{"formula": "(NO2)IrF6", "sg": "Cmmm", "xc": "r2SCAN+rVV10 shifted to the HSE06 gap", "refractive index at long wavelengths": 1.74, "electronic permittivity": 3.02, "refractive index at 589 nm": 1.88, "birefringence at long wavelengths": 0.292, "birefringence at 589 nm": 0.305, "onset of direct absorption at 1 per μm [eV]": 2.09}
{"formula": "Sr2YPaN4", "sg": "P2/m", "xc": "r2SCAN shifted to the HSE06 gap", "refractive index at long wavelengths": 2.53, "electronic permittivity": 6.40, "refractive index at 589 nm": 2.86, "birefringence at long wavelengths": 0.126, "birefringence at 589 nm": 0.232, "onset of direct absorption at 1 per μm [eV]": 2.07}
{"formula": "Y2GeCl8", "sg": "C2/m", "xc": "r2SCAN+rVV10 shifted to the HSE06 gap", "refractive index at long wavelengths": 1.99, "electronic permittivity": 3.95, "refractive index at 589 nm": 2.04, "birefringence at long wavelengths": 0.124, "birefringence at 589 nm": 0.142, "Abbe number": 24}
{"formula": "US2O9", "sg": "P-1", "xc": "r2SCAN shifted to the HSE06 gap", "refractive index at long wavelengths": 1.68, "electronic permittivity": 2.83, "refractive index at 589 nm": 1.70, "birefringence at long wavelengths": 0.100, "birefringence at 589 nm": 0.096, "Abbe number": 45}
{"formula": "InAsO4", "sg": "I41/amd", "xc": "r2SCAN shifted to the HSE06 gap", "refractive index at long wavelengths": 1.86, "electronic permittivity": 3.48, "refractive index at 589 nm": 1.90, "birefringence at long wavelengths": 0.108, "birefringence at 589 nm": 0.112, "Abbe number": 39}
{"formula": "PbTa4O11", "sg": "R32", "xc": "r2SCAN shifted to the HSE06 gap", "refractive index at long wavelengths": 2.22, "electronic permittivity": 4.94, "refractive index at 589 nm": 2.29, "birefringence at long wavelengths": 0.058, "birefringence at 589 nm": 0.066, "Abbe number": 25}
{"formula": "KHClF", "sg": "Ima2", "xc": "r2SCAN shifted to the HSE06 gap", "refractive index at long wavelengths": 1.50, "electronic permittivity": 2.24, "refractive index at 589 nm": 1.51, "birefringence at long wavelengths": 0.048, "birefringence at 589 nm": 0.049, "Abbe number": 59}
{"formula": "C12H10BiBr3N2", "sg": "P-1", "xc": "r2SCAN+rVV10 shifted to the HSE06 gap", "refractive index at long wavelengths": 2.03, "electronic permittivity": 4.10, "refractive index at 589 nm": 2.15, "birefringence at long wavelengths": 0.374, "birefringence at 589 nm": 0.517, "Abbe number": 9.0}